| Formula | Space group | Theory | Result |
|---|---|---|---|
| Ge₂Sb₂Se₅ | P3̄m1, no. 164 | r2SCAN+rVV10 shifted to the HSE06 gap | computed E_onset − Eg 0.35 eV; direct-transition absorption onset at α = 10 × 10⁴ cm⁻¹ 1.21 eV; coefficient of direct absorption for 589 nm light 80 per μm; limiting efficiency of a 0.5-micrometre-thick solar cell based on the direct absorption spectrum 10.9 % |
| GaZn₂PdMg | Cmcm, no. 63 | r2SCAN meta-GGA | zz component of the Ga electric-field-gradient tensor in its principal axis system -10.4 ×10²¹ V/m²; gallium electric field gradient (EFG) asymmetry parameter 0.21; magnitude of the Ga quadrupole coupling constant 43.0 MHz; highest Ga NQR frequency 21.7 MHz |
| Co3NiPt4 | I4/mmm | r2SCAN meta-GGA | nickel site moment 0.96 Bohr magnetons; platinum site moment 0.41 Bohr magnetons |
| In₄LaCa₂Sr | R3̄m, no. 166 | r2SCAN meta-GGA | ε′(633 nm) -5.6; imaginary dielectric function ε2(633 nm) 19 |